Relaxed structures from a DFT study of B at the coincidence interface of Cu(111) with O-terminated α-quartz SiO2(0001)

They can include metastable forms and reference structures, such as a clean host or a free molecule. Learned potentials proposed many of the starting structures, and made any amorphous part.

A periodic cell (BCu86O36Si15), relaxed in r2SCAN with the first 21 atoms held:
138
Lattice="7.585 4.3792 0 -7.585 4.3792 0 0.9284 1.6236 25.1475" pbc="T T T"
Si -5.202 5.273 21.644
Si -0.145 5.273 21.644
Si 4.911 5.273 21.644
O -0.626 3.957 22.442
O 4.431 3.957 22.442
O 1.903 8.336 22.442
O -5.014 6.44 22.781
O 0.042 6.44 22.781
O 5.099 6.44 22.781
Cu -2.304 3.803 23.806
Cu 2.752 3.803 23.806
Cu 0.224 8.182 23.806
Cu 0.218 3.717 24.172
Cu -6.228 5.935 24.248
Cu -3.625 5.899 24.156
Cu -1.172 5.935 24.248
Cu 1.432 5.899 24.156
Cu 3.885 5.936 24.248
Cu 6.489 5.899 24.156
Cu -2.31 8.096 24.172
Cu 2.747 8.097 24.172
Cu -2.054 1.402 1.005
Cu 0.503 1.42 1.019
Cu -3.325 3.561 0.984
Cu 1.732 3.563 0.985
Cu -4.583 5.781 1.003
Cu -2.024 5.8 1.019
Cu 0.475 5.781 1.006
Cu 3.03 5.796 1.022
Cu -0.796 7.942 0.987
Cu -5.834 3.575 1.071
Cu -0.78 3.575 1.072
Cu 4.281 3.576 1.071
Cu -2.064 2.856 3.085
Cu 0.482 2.86 3.1
Cu 2.995 2.858 3.079
Cu -3.315 5.045 3.063
Cu 1.739 5.044 3.072
Cu 6.798 5.046 3.07
Cu -5.842 5.053 3.081
Cu -0.786 5.053 3.083
Cu 4.272 5.051 3.085
Cu -2.041 7.239 3.103
Cu 0.469 7.238 3.084
Cu 3.013 7.235 3.1
Cu -0.801 2.129 5.142
Cu 1.736 2.133 5.147
Cu -4.582 4.321 5.141
Cu -2.062 4.318 5.135
Cu 2.994 4.32 5.139
Cu -3.324 6.51 5.131
Cu 1.732 6.505 5.143
Cu 0.474 8.702 5.142
Cu 0.466 4.324 5.153
Cu 5.533 4.325 5.155
Cu -0.785 6.511 5.159
Cu 4.264 6.502 5.159
Cu 0.461 1.41 7.192
Cu -3.324 3.579 7.211
Cu -0.813 3.591 7.207
Cu 1.721 3.6 7.217
Cu 4.253 3.596 7.186
Cu -4.591 5.785 7.2
Cu -2.06 5.775 7.177
Cu 0.47 5.777 7.238
Cu 2.989 5.77 7.212
Cu 5.519 5.784 7.242
Cu -0.777 7.981 7.222
Cu 1.736 7.965 7.194
Cu -5.888 5.044 9.22
Cu -3.319 5.047 9.232
Cu -2.065 7.241 9.19
Cu -2.052 2.872 9.335
Cu 0.432 2.873 9.252
Cu 2.984 2.886 9.251
Cu 4.238 5.027 9.291
Cu -0.83 5.059 9.275
Cu 1.745 5.067 9.339
Cu 6.784 5.08 9.302
Cu 0.494 7.229 9.305
Cu 2.985 7.217 9.254
Cu 1.714 2.102 11.193
Cu -4.638 4.341 11.177
Cu 0.417 4.358 11.247
Cu -3.343 6.517 11.219
Cu 5.513 4.273 11.281
Cu -0.84 6.547 11.285
Cu 4.256 6.467 11.26
Cu 0.464 8.695 11.328
Cu -2.091 4.342 11.38
Cu 2.976 4.278 11.444
Cu -0.801 2.132 11.475
Cu 1.731 6.524 11.498
B -1.338 7.65 13.082
Cu 1.085 3.181 13.318
O -2.602 4.535 13.299
Cu 3.559 7.762 13.325
O -0.452 2.183 13.538
O 2.689 4.059 13.452
O 2.127 6.642 13.561
O -0.25 8.333 13.593
O -2.284 7.107 13.909
Si 2.596 5.35 14.429
Si 7.5 5.315 14.499
Si -2.377 5.581 14.502
O -6.14 5.517 15.018
O 4.053 5.713 15.067
O -0.936 5.365 15.162
O -3.577 5.354 15.562
O 1.588 4.987 15.656
O 6.539 5.135 15.768
Si -5.053 5.398 16.231
Si 0.147 5.248 16.343
Si 5.043 5.395 16.312
O 2.153 8.438 17.049
O 4.529 4.071 17.065
O 2.532 2.297 17.212
O -0.312 3.982 17.223
O 0.213 6.613 17.203
O 5.133 6.69 17.265
Si 3.491 3.309 18.047
Si 1.092 7.692 18.035
Si -1.481 3.296 18.111
O -2.461 4.425 18.707
O 2.522 4.399 18.724
O 0.074 8.762 18.69
O -3.214 6.898 19.145
O 1.939 6.936 19.177
O -0.708 2.477 19.255
Si -2.673 5.547 19.853
Si 2.393 5.544 19.86
Si 7.438 5.478 19.871
O 3.832 5.769 20.544
O -6.302 5.758 20.559
O -1.246 5.794 20.565
O -3.776 5.03 20.909
O 1.284 5.05 20.916
O 6.34 4.956 20.93

A periodic cell (BCu87O36Si15), relaxed in r2SCAN with the first 21 atoms held:
139
Lattice="7.585 4.3792 0 -7.585 4.3792 0 0.9284 1.6236 25.1475" pbc="T T T"
Si -5.202 5.273 21.644
Si -0.145 5.273 21.644
Si 4.911 5.273 21.644
O -0.626 3.957 22.442
O 4.431 3.957 22.442
O 1.903 8.336 22.442
O -5.014 6.44 22.781
O 0.042 6.44 22.781
O 5.099 6.44 22.781
Cu -2.304 3.803 23.806
Cu 2.752 3.803 23.806
Cu 0.224 8.182 23.806
Cu 0.218 3.717 24.172
Cu -6.228 5.935 24.248
Cu -3.625 5.899 24.156
Cu -1.172 5.935 24.248
Cu 1.432 5.899 24.156
Cu 3.885 5.936 24.248
Cu 6.489 5.899 24.156
Cu -2.31 8.096 24.172
Cu 2.747 8.097 24.172
Cu -2.063 1.421 0.995
Cu 0.498 1.44 1.012
Cu -3.333 3.581 0.984
Cu 1.724 3.583 0.985
Cu -4.59 5.8 0.998
Cu -2.032 5.816 1.013
Cu 0.465 5.8 0.998
Cu 3.024 5.816 1.014
Cu -0.803 7.96 0.985
Cu -5.841 3.591 1.069
Cu -0.783 3.593 1.069
Cu 4.275 3.591 1.066
Cu -2.079 2.891 3.071
Cu 0.47 2.895 3.095
Cu 2.981 2.894 3.069
Cu -5.856 5.087 3.07
Cu -3.331 5.077 3.058
Cu -0.802 5.088 3.072
Cu 1.724 5.082 3.062
Cu 4.257 5.085 3.069
Cu 6.785 5.082 3.054
Cu -2.054 7.27 3.093
Cu 0.452 7.27 3.078
Cu 2.996 7.269 3.096
Cu -0.822 2.181 5.122
Cu 1.718 2.184 5.137
Cu -4.613 4.369 5.131
Cu -2.086 4.367 5.125
Cu 0.441 4.38 5.137
Cu 2.976 4.374 5.123
Cu 5.513 4.373 5.125
Cu -3.348 6.556 5.116
Cu -0.811 6.554 5.149
Cu 1.703 6.555 5.139
Cu 4.241 6.551 5.141
Cu 0.449 8.75 5.123
Cu 0.437 1.47 7.164
Cu -3.369 3.643 7.186
Cu -0.839 3.661 7.185
Cu 1.696 3.677 7.179
Cu 4.234 3.654 7.156
Cu -4.621 5.837 7.189
Cu -2.097 5.835 7.176
Cu 0.427 5.849 7.247
Cu 2.954 5.846 7.196
Cu 5.497 5.843 7.199
Cu -0.81 8.033 7.19
Cu 1.692 8.032 7.197
Cu 2.944 2.945 9.195
Cu -2.117 2.955 9.244
Cu 0.421 2.951 9.199
Cu -3.363 5.106 9.239
Cu 4.196 5.114 9.214
Cu 6.773 5.132 9.235
Cu -2.084 7.314 9.184
Cu -5.921 5.14 9.251
Cu -0.873 5.113 9.287
Cu 1.682 5.155 9.307
Cu 0.451 7.333 9.336
Cu 2.921 7.326 9.265
Cu -0.871 2.236 11.221
Cu 5.45 4.417 11.183
Cu -3.328 6.627 11.166
Cu 4.208 6.564 11.199
Cu 1.618 2.263 11.264
Cu 0.403 4.388 11.288
Cu 2.963 4.389 11.292
Cu -4.673 4.475 11.253
Cu -0.848 6.571 11.26
Cu -2.13 4.394 11.445
Cu 0.396 8.796 11.385
Cu 1.702 6.594 11.5
B 1.235 3.193 13.121
Cu -4.601 6.15 13.12
Cu 3.593 7.682 13.324
O -0.122 8.915 13.317
Cu -1.593 7.786 13.369
O -2.361 4.157 13.471
O 2.233 4.036 13.618
O 2.1 6.625 13.601
O 0.233 2.742 13.964
O -2.953 6.711 14.037
Si 0.177 1.193 14.507
Si 2.488 5.373 14.542
Si -2.386 5.304 14.613
O 4.051 5.513 15.002
O -5.872 5.384 15.057
O -0.892 5.595 15.15
O 6.63 5.326 15.641
O -3.407 4.833 15.803
O 1.602 5.18 15.872
Si 5.114 5.385 16.24
Si -4.883 5.217 16.352
Si 0.085 5.331 16.406
O -0.414 3.995 17.146
O 4.698 4.061 17.062
O -4.824 6.606 17.172
O 5.1 6.67 17.215
O 2.109 8.371 17.194
O 0.059 6.624 17.364
Si 3.624 3.31 18.027
Si -1.538 3.289 18.077
Si 1.017 7.66 18.152
O -2.509 4.402 18.713
O 2.598 4.373 18.685
O 0.032 8.776 18.752
O -0.722 2.495 19.215
O -3.128 6.925 19.174
O 1.868 6.877 19.264
Si -2.661 5.539 19.858
Si 2.392 5.475 19.866
Si 7.433 5.526 19.892
O 3.831 5.744 20.538
O -1.225 5.772 20.546
O -6.296 5.792 20.561
O -3.775 5.041 20.908
O 1.284 4.965 20.921
O 6.356 5 20.963

A periodic cell (BCu86O36Si15), relaxed in r2SCAN with the first 21 atoms held:
138
Lattice="7.585 4.3792 0 -7.585 4.3792 0 0.9284 1.6236 25.1475" pbc="T T T"
Si -5.202 5.273 21.644
Si -0.145 5.273 21.644
Si 4.911 5.273 21.644
O -0.626 3.957 22.442
O 4.431 3.957 22.442
O 1.903 8.336 22.442
O -5.014 6.44 22.781
O 0.042 6.44 22.781
O 5.099 6.44 22.781
Cu -2.304 3.803 23.806
Cu 2.752 3.803 23.806
Cu 0.224 8.182 23.806
Cu 0.218 3.717 24.172
Cu -6.228 5.935 24.248
Cu -3.625 5.899 24.156
Cu -1.172 5.935 24.248
Cu 1.432 5.899 24.156
Cu 3.885 5.936 24.248
Cu 6.489 5.899 24.156
Cu -2.31 8.096 24.172
Cu 2.747 8.097 24.172
Cu -2.061 1.419 1.001
Cu 0.499 1.437 1.016
Cu -3.331 3.579 0.988
Cu 1.725 3.58 0.987
Cu -4.589 5.797 1.001
Cu -2.031 5.814 1.016
Cu 0.466 5.798 1
Cu 3.025 5.814 1.016
Cu -0.802 7.959 0.987
Cu -5.84 3.59 1.072
Cu -0.782 3.59 1.073
Cu 4.275 3.59 1.068
Cu -2.076 2.887 3.081
Cu 0.471 2.891 3.106
Cu 2.981 2.89 3.074
Cu -5.855 5.083 3.077
Cu -3.328 5.073 3.064
Cu -0.801 5.083 3.08
Cu 1.724 5.076 3.065
Cu 4.258 5.081 3.075
Cu 6.787 5.079 3.064
Cu -2.054 7.267 3.098
Cu 0.453 7.267 3.083
Cu 2.999 7.264 3.101
Cu -0.82 2.175 5.141
Cu -4.608 4.361 5.137
Cu -2.084 4.361 5.137
Cu 2.974 4.367 5.128
Cu 5.514 4.369 5.136
Cu -3.347 6.55 5.121
Cu 1.705 6.548 5.143
Cu 0.453 8.746 5.136
Cu 1.72 2.175 5.151
Cu 0.443 4.375 5.151
Cu 4.244 6.544 5.152
Cu -0.809 6.55 5.153
Cu 0.438 1.464 7.184
Cu -3.361 3.631 7.2
Cu 4.232 3.648 7.163
Cu -0.841 3.655 7.206
Cu 1.694 3.668 7.194
Cu -4.615 5.823 7.199
Cu -2.094 5.833 7.183
Cu 2.953 5.834 7.202
Cu 5.498 5.837 7.223
Cu -0.809 8.032 7.2
Cu 1.699 8.022 7.203
Cu 0.424 5.847 7.256
Cu 0.402 2.934 9.228
Cu 2.942 2.929 9.202
Cu -3.35 5.079 9.246
Cu 4.201 5.105 9.227
Cu -2.079 7.308 9.189
Cu -2.081 2.924 9.309
Cu -5.925 5.133 9.255
Cu -0.871 5.096 9.299
Cu 1.676 5.143 9.314
Cu 6.771 5.15 9.278
Cu 0.451 7.335 9.344
Cu 2.93 7.312 9.266
Cu 1.598 2.253 11.249
Cu 5.433 4.388 11.175
Cu 4.18 6.54 11.193
Cu -3.328 6.596 11.169
Cu 0.394 4.357 11.287
Cu 2.95 4.365 11.309
Cu -4.681 4.464 11.251
Cu -0.846 6.554 11.264
Cu -2.125 4.356 11.435
Cu 0.389 8.799 11.374
Cu 1.686 6.586 11.511
B 1.225 3.25 13.083
Cu -4.631 6.147 13.113
Cu 3.591 7.669 13.307
O -0.194 8.995 13.254
O -2.347 4.123 13.439
Cu -1.606 7.797 13.361
O 2.261 4.041 13.607
O 2.08 6.636 13.604
O 0.231 2.797 13.93
O -2.949 6.685 13.992
Si 0.149 1.247 14.457
Si 2.481 5.38 14.536
Si -2.391 5.278 14.576
O -5.897 5.406 15.005
O 4.042 5.535 14.996
O -0.91 5.576 15.142
O 6.622 5.363 15.609
O -3.439 4.811 15.746
O 1.589 5.173 15.859
Si 5.111 5.397 16.227
Si -4.908 5.221 16.303
Si 0.073 5.323 16.395
O 4.703 4.061 17.037
O -0.416 3.986 17.141
O -4.816 6.606 17.13
O 2.072 8.383 17.147
O 5.094 6.667 17.218
O 0.046 6.618 17.35
Si 3.63 3.303 18
Si -1.536 3.281 18.077
Si 1.012 7.655 18.129
O -2.506 4.393 18.715
O 2.606 4.359 18.674
O 0.034 8.76 18.757
O -3.125 6.913 19.144
O -0.717 2.484 19.208
O 1.89 6.868 19.22
Si 2.396 5.47 19.848
Si -2.661 5.537 19.851
Si 7.434 5.517 19.892
O 3.829 5.738 20.535
O -1.23 5.774 20.549
O -6.297 5.788 20.561
O -3.778 5.047 20.902
O 1.278 4.976 20.902
O 6.355 4.998 20.963

A periodic cell (BCu87O36Si15), relaxed in r2SCAN with the first 21 atoms held:
139
Lattice="7.585 4.3792 0 -7.585 4.3792 0 0.9284 1.6236 25.1475" pbc="T T T"
Si -5.202 5.273 21.644
Si -0.145 5.273 21.644
Si 4.911 5.273 21.644
O -0.626 3.957 22.442
O 4.431 3.957 22.442
O 1.903 8.336 22.442
O -5.014 6.44 22.781
O 0.042 6.44 22.781
O 5.099 6.44 22.781
Cu -2.304 3.803 23.806
Cu 2.752 3.803 23.806
Cu 0.224 8.182 23.806
Cu 0.218 3.717 24.172
Cu -6.228 5.935 24.248
Cu -3.625 5.899 24.156
Cu -1.172 5.935 24.248
Cu 1.432 5.899 24.156
Cu 3.885 5.936 24.248
Cu 6.489 5.899 24.156
Cu -2.31 8.096 24.172
Cu 2.747 8.097 24.172
Cu -2.053 1.436 0.993
Cu 0.51 1.452 1.007
Cu -3.323 3.597 0.989
Cu 1.733 3.598 0.985
Cu -4.581 5.815 0.994
Cu -2.02 5.832 1.005
Cu 0.474 5.816 0.994
Cu 3.037 5.831 1.004
Cu -0.796 7.977 0.986
Cu -5.831 3.606 1.063
Cu -0.774 3.607 1.063
Cu 4.283 3.607 1.063
Cu 1.742 5.109 3.049
Cu -0.782 0.731 3.053
Cu -4.569 2.917 3.087
Cu -2.056 2.918 3.07
Cu 0.489 2.92 3.086
Cu 2.996 2.919 3.063
Cu -5.836 5.111 3.066
Cu -3.311 5.106 3.055
Cu -0.785 5.114 3.063
Cu 4.275 5.114 3.061
Cu -2.04 7.299 3.087
Cu 0.467 7.301 3.066
Cu -0.787 2.219 5.121
Cu 1.744 2.215 5.13
Cu -4.578 4.402 5.13
Cu -2.056 4.403 5.122
Cu 0.468 4.416 5.12
Cu 2.996 4.411 5.105
Cu 5.534 4.414 5.12
Cu -3.327 6.594 5.109
Cu -0.791 6.598 5.131
Cu 1.726 6.598 5.112
Cu 4.273 6.595 5.132
Cu 0.476 8.791 5.117
Cu 4.255 3.708 7.138
Cu 2.983 5.902 7.146
Cu 0.477 1.516 7.177
Cu -3.313 3.696 7.213
Cu -0.798 3.701 7.183
Cu 1.723 3.713 7.168
Cu -4.584 5.878 7.189
Cu -2.072 5.888 7.154
Cu 0.456 5.905 7.195
Cu 5.544 5.901 7.191
Cu -0.784 8.094 7.182
Cu 1.731 8.082 7.176
Cu 4.227 5.205 9.148
Cu 0.455 2.988 9.229
Cu 2.99 2.994 9.184
Cu -5.882 5.172 9.239
Cu -0.845 5.177 9.202
Cu 1.711 5.216 9.226
Cu -2.084 7.383 9.162
Cu 2.971 7.377 9.224
Cu -2.031 3.007 9.311
Cu -3.317 5.207 9.287
Cu 6.824 5.212 9.274
Cu 0.483 7.399 9.281
Cu 5.45 4.548 11.098
Cu -0.838 6.616 11.135
Cu 1.742 2.248 11.201
Cu -4.649 4.49 11.206
Cu 0.415 4.486 11.169
Cu 2.942 4.476 11.188
Cu 4.233 6.65 11.183
Cu -2.105 4.498 11.41
Cu 1.717 6.638 11.425
Cu -3.36 6.769 11.379
Cu -0.795 2.301 11.489
Cu 0.411 8.806 11.454
Cu -1.713 7.769 13.043
Cu 0.95 3.306 13.241
B 3.73 3.104 13.256
Cu 3.544 7.733 13.286
O -2.605 4.496 13.383
O 2.131 6.581 13.512
O -0.013 8.481 13.453
O -0.548 2.313 13.636
O 2.711 4.034 13.608
O -3.273 6.923 14.367
Si 2.523 5.418 14.534
Si 7.511 5.367 14.451
Si -2.65 5.422 14.684
O -6.173 5.638 15.108
O -1.176 5.703 15.245
O 3.94 5.714 15.227
O 1.354 5.047 15.579
O 6.465 5.036 15.66
O -3.691 4.825 15.764
Si -5.164 5.252 16.32
Si -0.063 5.275 16.336
Si 5.035 5.288 16.355
O -0.522 3.89 17.01
O 1.88 8.309 17.043
O 4.528 3.932 17.053
O -5.012 6.524 17.3
O 0.049 6.452 17.42
O 5.121 6.501 17.404
Si -1.522 3.229 18.106
Si 3.496 3.226 18.082
Si 0.941 7.592 18.138
O -2.476 4.363 18.733
O 2.528 4.354 18.713
O -0.035 8.701 18.774
O -0.607 2.513 19.218
O -3.2 6.869 19.202
O 1.898 6.894 19.226
Si -2.667 5.5 19.875
Si 2.389 5.493 19.866
Si 7.446 5.499 19.885
O -6.267 5.747 20.523
O 3.838 5.737 20.525
O -1.228 5.773 20.546
O -3.76 4.998 20.942
O 1.29 5.001 20.933
O 6.361 5.024 20.966

A slab (BCu86O36Si15), relaxed in r2SCAN with the first 21 atoms held:
138
Lattice="7.585 4.3792 0 -7.585 4.3792 0 0 0 38.24" pbc="T T F"
Si -5.202 5.273 15.037
Si -0.145 5.273 15.037
Si 4.911 5.273 15.037
O -5.682 3.957 15.834
O -0.626 3.957 15.834
O 4.431 3.957 15.834
O -2.486 2.061 16.173
O 2.571 2.061 16.173
O 0.042 6.44 16.173
Cu -2.304 3.803 17.198
Cu 2.752 3.803 17.198
Cu 0.224 8.182 17.198
Cu -1.096 1.52 17.548
Cu -3.625 5.899 17.548
Cu 1.432 5.899 17.548
Cu 1.357 1.556 17.64
Cu -4.838 3.718 17.564
Cu 0.218 3.717 17.564
Cu 5.275 3.717 17.564
Cu -1.172 5.935 17.64
Cu 3.885 5.936 17.64
O -0.529 1.846 6.504
O -3.056 6.226 6.504
O 2 6.225 6.504
O -0.757 3.024 7.582
O 4.298 3.025 7.581
O 1.77 7.403 7.581
Si -0.22 1.567 8.068
Si -2.748 5.947 8.068
Si 2.308 5.946 8.068
O 1.272 1.399 8.598
O -1.256 5.782 8.6
O 3.8 5.779 8.599
O -3.753 5.07 8.975
O 1.303 5.069 8.974
O 6.36 5.07 8.975
Si -5.201 5.305 9.664
Si -0.145 5.305 9.664
Si 4.911 5.305 9.664
O -5.66 3.916 10.357
O -0.605 3.916 10.356
O 4.453 3.917 10.357
O -2.517 2.097 10.774
O 2.54 2.098 10.773
O 0.013 6.476 10.775
Si -1.569 3.215 11.454
Si 3.487 3.215 11.454
Si 0.96 7.594 11.455
O -2.507 4.339 12.132
O 2.549 4.339 12.132
O 0.021 8.718 12.131
O -0.624 2.504 12.557
O -3.153 6.883 12.557
O 1.904 6.883 12.559
Si -0.14 1.124 13.243
Si -2.668 5.504 13.243
Si 2.389 5.504 13.243
O 1.289 1.38 13.95
O -1.239 5.76 13.95
O 3.818 5.76 13.95
O -3.767 5.026 14.327
O 1.29 5.026 14.328
O 6.346 5.026 14.327
Cu 0.139 0.808 19.529
Cu -2.39 5.188 19.531
Cu 2.669 5.189 19.532
Cu -3.615 3.047 19.559
Cu -1.114 3.026 19.55
Cu 1.439 3.044 19.562
Cu 3.941 3.025 19.552
Cu -4.898 5.201 19.617
Cu 0.162 5.199 19.613
Cu 5.216 5.197 19.613
Cu -1.09 7.423 19.564
Cu 1.413 7.407 19.55
Cu -2.368 2.298 21.62
Cu 0.16 2.288 21.619
Cu 2.685 2.299 21.631
Cu -6.176 4.484 21.632
Cu -3.629 4.488 21.648
Cu -1.115 4.485 21.624
Cu 1.434 4.484 21.646
Cu 3.942 4.482 21.635
Cu 6.484 4.482 21.648
Cu -2.373 6.67 21.62
Cu 0.159 6.677 21.625
Cu 2.691 6.676 21.613
Cu -1.102 1.563 23.688
Cu 1.431 1.566 23.708
Cu -4.895 3.764 23.693
Cu -2.361 3.758 23.687
Cu 0.169 3.757 23.677
Cu 2.696 3.754 23.713
Cu 5.219 3.75 23.698
Cu -1.098 5.949 23.695
Cu 3.962 5.949 23.69
Cu -3.634 5.951 23.703
Cu 1.44 5.956 23.682
Cu 0.163 8.13 23.706
Cu -3.626 3.038 25.749
Cu -1.094 3.02 25.72
Cu 0.19 5.228 25.733
Cu 0.155 0.835 25.763
Cu 1.427 3.025 25.775
Cu 3.953 3.024 25.781
Cu -4.879 5.211 25.798
Cu -2.372 5.222 25.751
Cu 2.702 5.219 25.758
Cu 5.217 5.208 25.765
Cu -1.103 7.403 25.786
Cu 1.425 7.41 25.756
Cu -1.05 4.496 27.712
Cu -2.361 2.3 27.798
Cu 0.166 2.291 27.824
Cu -6.175 4.494 27.802
Cu 1.452 4.489 27.832
Cu 3.954 4.496 27.84
Cu -2.385 6.679 27.839
Cu 2.682 6.685 27.79
Cu 2.695 2.284 27.861
Cu -3.544 4.458 27.948
Cu 6.475 4.489 27.855
Cu 0.153 6.672 27.857
B -1.778 3.572 29.374
Cu -5.058 3.752 29.782
Cu -1.153 1.617 29.913
Cu 1.369 1.579 29.912
Cu 0.197 3.742 29.897
Cu 5.202 3.743 29.878
Cu 2.688 3.788 29.927
Cu -1.248 5.745 29.863
Cu 1.375 5.918 29.901
Cu 3.955 5.979 29.877
Cu 0.069 8.103 29.917
Cu -3.706 6.008 29.964
Cu -2.902 3.842 30.941
Cu -4.947 4.976 31.781
Cu 2.719 6.878 31.751

A slab (BCu86O36Si15), relaxed in r2SCAN with the first 21 atoms held:
138
Lattice="7.585 4.3792 0 -7.585 4.3792 0 0 0 38.24" pbc="T T F"
Si -5.202 5.273 15.037
Si -0.145 5.273 15.037
Si 4.911 5.273 15.037
O -5.682 3.957 15.834
O -0.626 3.957 15.834
O 4.431 3.957 15.834
O -2.486 2.061 16.173
O 2.571 2.061 16.173
O 0.042 6.44 16.173
Cu -2.304 3.803 17.198
Cu 2.752 3.803 17.198
Cu 0.224 8.182 17.198
Cu -1.096 1.52 17.548
Cu -3.625 5.899 17.548
Cu 1.432 5.899 17.548
Cu 1.357 1.556 17.64
Cu -4.838 3.718 17.564
Cu 0.218 3.717 17.564
Cu 5.275 3.717 17.564
Cu -1.172 5.935 17.64
Cu 3.885 5.936 17.64
O -0.529 1.847 6.505
O -3.057 6.225 6.505
O 2 6.225 6.505
O -0.757 3.025 7.582
O 4.3 3.025 7.581
O 1.772 7.404 7.58
Si -0.22 1.568 8.069
Si -2.748 5.947 8.069
Si 2.309 5.947 8.069
O 1.273 1.401 8.599
O -1.255 5.78 8.599
O 3.801 5.78 8.599
O -3.752 5.071 8.977
O 1.305 5.071 8.977
O 6.361 5.071 8.976
Si -5.201 5.306 9.665
Si -0.145 5.306 9.665
Si 4.912 5.306 9.665
O -5.66 3.917 10.357
O -0.604 3.917 10.357
O 4.453 3.917 10.357
O -2.516 2.098 10.775
O 2.54 2.098 10.775
O 0.012 6.477 10.775
Si -1.569 3.216 11.455
Si 3.488 3.216 11.455
Si 0.959 7.595 11.455
O -2.507 4.341 12.131
O 2.55 4.341 12.131
O 0.021 8.72 12.13
O -0.623 2.505 12.558
O -3.152 6.884 12.558
O 1.904 6.884 12.558
Si -0.14 1.125 13.243
Si -2.668 5.504 13.243
Si 2.389 5.505 13.243
O 1.289 1.38 13.95
O -1.239 5.76 13.949
O 3.817 5.76 13.95
O -3.768 5.026 14.326
O 1.289 5.026 14.326
O 6.345 5.027 14.326
Cu 0.134 0.807 19.529
Cu -2.393 5.188 19.53
Cu 2.663 5.185 19.528
Cu 1.408 7.405 19.549
Cu -3.623 3.043 19.566
Cu -1.122 3.026 19.551
Cu 1.433 3.043 19.563
Cu 3.935 3.025 19.553
Cu -4.902 5.198 19.614
Cu 0.156 5.198 19.618
Cu 5.21 5.198 19.616
Cu -1.095 7.424 19.564
Cu -2.381 2.296 21.634
Cu 0.144 2.289 21.621
Cu 2.675 2.295 21.626
Cu -6.184 4.481 21.627
Cu -3.637 4.483 21.647
Cu -1.128 4.483 21.632
Cu 3.926 4.481 21.633
Cu -2.379 6.67 21.62
Cu 0.148 6.678 21.625
Cu 2.675 6.667 21.616
Cu 1.419 4.48 21.651
Cu 6.474 4.487 21.651
Cu -1.12 1.57 23.717
Cu 1.408 1.564 23.691
Cu 2.677 3.742 23.705
Cu -4.908 3.753 23.682
Cu -2.375 3.755 23.708
Cu 0.142 3.753 23.695
Cu 5.202 3.757 23.695
Cu -3.643 5.95 23.695
Cu 1.41 5.945 23.697
Cu 3.941 5.941 23.697
Cu -1.109 5.95 23.694
Cu 0.15 8.137 23.701
Cu -3.64 3.02 25.749
Cu -4.912 5.217 25.744
Cu -2.365 5.227 25.748
Cu 2.673 5.197 25.747
Cu 1.41 7.405 25.748
Cu 0.141 0.84 25.775
Cu -1.12 3.028 25.797
Cu 1.4 3.015 25.761
Cu 3.938 3.027 25.776
Cu 0.144 5.214 25.773
Cu 5.198 5.216 25.793
Cu -1.114 7.419 25.76
Cu 2.661 2.292 27.835
Cu -6.173 4.489 27.807
Cu -3.617 4.501 27.761
Cu 1.403 4.463 27.81
Cu 2.679 6.647 27.763
Cu -2.362 6.698 27.807
Cu 0.147 6.694 27.833
Cu -2.391 2.304 27.887
Cu 0.151 2.288 27.862
Cu -1.121 4.497 27.853
Cu 3.932 4.487 27.854
Cu 6.481 4.492 27.859
Cu -4.837 3.719 29.698
Cu 1.384 5.874 29.82
Cu -3.593 6.013 29.815
Cu -1.129 1.578 29.916
Cu 0.133 3.746 29.882
Cu 2.667 3.757 29.898
Cu 5.209 3.778 29.88
Cu -1.119 5.958 29.892
Cu 1.418 1.574 30.012
Cu -2.378 3.788 29.961
Cu 3.917 5.931 29.962
Cu 0.149 8.13 30.005
B -6.023 4.397 31.283
Cu -4.143 4.763 31.743
Cu 2.222 6.973 31.74
